Simulation summary

r2SCAN gives AlZn3Zr2 in R-3m, rhombohedral a calculated density of 6.68 g/cc, an energy relative to competing phases of 1 meV/atom, an atomisation energy per atom of 3.68 eV per atom and a D(EF) of 0.43 per eV per atom.
r2SCAN predicts that AlNi2Ho2 in Immm, orthorhombic has a calculated density of 8.66 g/cc, an energy relative to competing phases of -11 meV/atom and a D(EF) of 0.55 per eV per atom.